At the DFT-PBEsol level, Sn2GeSiO8 [Pm, No. 6] (under biaxial strain of -1.5% in the (001) plane) shows a lattice constant a of 4.437 Å, a lattice constant b of 2.970 Å, a lattice constant c of 9.327 Å, a density of 6.298 g/cm³, a mean distance to the nearest neighbour of 1.897 Å and a shortest distance from Si to its first shell of neighbours of 1.764 Å.
At the DFT-PBEsol level, PdZnP4 [Pc] shows a lattice constant a of 5.945 Å, a lattice constant b of 4.849 Å, a lattice constant c of 7.573 Å, a density of 4.885 g/cm³, a mean distance to the nearest neighbour of 2.254 Å and a β of the conventional cell of 112.9 °.
According to PBE+D3(BJ), As2P5I3 [Cm, No. 8] has a lattice constant a of 14.80 Å, a lattice constant b of 3.418 Å, a lattice constant c of 11.01 Å, a density of 4.383 g/cm³, a mean distance to the nearest neighbour of 2.491 Å and a β of the conventional cell of 111.1 °.
According to DFT-PBEsol, Cu2GaAlO4 [P-3m1, No. 164] (-1% [0001] uniaxial strain) has a lattice constant a of 2.921 Å, a lattice constant c of 11.25 Å, a density of 5.748 g/cm³, a mean distance to the nearest neighbour of 1.864 Å, a shortest distance from O to its first shell of neighbours of 1.833 Å and a longest distance from O to its first shell of neighbours of 1.971 Å.